compound, space group, system, theory, remark, result
wurtzite GaN, P63mc, "As on Ga's site, charge +1, spin 1/2, about C3v symmetry, nucleus: Ga with 4 N at 1.93 to 1.94 Å, 1.93 Å from the atom with the most spin, mean of 3 alike", PBEsol on HSE06 geometries, this charge is never the stable one, quadrupole coupling eQVzz/h of ⁶⁹Ga -5.58 MHz; net spin on the atom (in its Voronoi cell) 0.003 electrons
beta-Ga2O3, C2/m, "Ge on Ga's site next to a vacancy of Ga, charge -1, spin 1/2, on the Ga site with 4 O at a mean 1.84 Å and the Ga site with 4 O at a mean 1.84 Å, about Cs symmetry, nucleus: Ga with 4 O at 1.84 Å, 4.23 Å from the atom with the most spin", DD-PBE0 on HSE06 geometries, this charge is never the stable one, quadrupole coupling eQVzz/h of ⁶⁹Ga 18.0 MHz; net spin on the atom (in its Voronoi cell) 0.004 electrons
monoclinic ZnGaInO4, P2/m, "vacancy–Hf defect pair (VGa–HfIn), Ga and Zn ordered in rows, charge -1, spin 1/2, on the In site with 6 O at a mean 2.19 Å, about C1 symmetry, nucleus: Ga with 5 O at 1.80 to 2.17 Å, 2.17 Å from the atom with the most spin", hybrid DFT (HSE06), -, quadrupole coupling eQVzz/h of ⁶⁹Ga -21.1 MHz; field-gradient asymmetry η 0.33; net spin on the atom (in its Voronoi cell) -0.005 electrons; net s spin on the atom (in its PAW sphere) -0.003 electrons; net p spin on the atom (in its PAW sphere) -0.005 electrons